Calculated properties

Fe4SiGe3 (Im-3m) was studied in HSE, where its bulk modulus B equals 231 GPa.
YNi₃Cu₂ (P6/mmm, No. 191) was studied in MACE-MPA-0 (machine-learned potential), where its bulk modulus B equals 124 GPa.
Within PET-MAD-S 1.6 (machine-learned potential), Cd3Zn3S4Se2 (P3m1) is found to have a bulk modulus B of 62 GPa.
YScSb (P4/nmm, No. 129) was studied in MACE-MPA-0 (machine-learned potential), where its bulk modulus B equals 71 GPa.
YZn2 (P-62m) was studied in SevenNet-0 (machine-learned potential), where its bulk modulus B equals 66 GPa.
PtCu₃Ag₂ (P3̄m1, No. 164) was studied in GGA-PBEsol, where its bulk modulus B equals 164 GPa.
Within HSE, CdVO₃ (Cmcm, No. 63) is found to have a bulk modulus B of 109 GPa.
Mg₃ZrTi₂N₆ (C2/m, No. 12) was studied in PET-OMAD-S (machine-learned potential), where its bulk modulus B equals 195 GPa.
Within GGA-PBEsol, Rb₃CrO₃F₃ (R3, No. 146) is found to have a bulk modulus B of 33 GPa.
MgScNiCu (F4̄3m, No. 216) was studied in MACE-MPA-0 (machine-learned potential), where its bulk modulus B equals 77 GPa.
CGe₈Si₃ (P3m1, No. 156) was studied in GGA-PBEsol, where its bulk modulus B equals 81 GPa.
Ni₃Zn₃Si (R3̄m, No. 166) was studied in GGA-PBEsol, where its bulk modulus B equals 157 GPa.